First-principles data

compound & space group & theory & result \\
\hline
Na3Pu3SnSe8 & R-3m & r2SCAN+rVV10 & principal component of the electric field gradient at the sodium site -0.11 ×10²¹ V/m²; EFG asymmetry parameter η at the Na site 0.40; magnitude of the Na quadrupole coupling constant 0.284 MHz; highest Na NQR frequency 0.146 MHz; principal component of the electric field gradient at the tin site -2.08 ×10²¹ V/m²; EFG asymmetry parameter η at the Sn site 0.00 \\
ordered Sr0.5Ca1.5Cu & C2/m & DFT (r2SCAN) & principal component of the electric field gradient at the strontium site -2.81 ×10²¹ V/m²; EFG asymmetry parameter η at the Sr site 0.35; magnitude of the Sr quadrupole coupling constant 20.7 MHz; highest Sr NQR frequency 3.42 MHz \\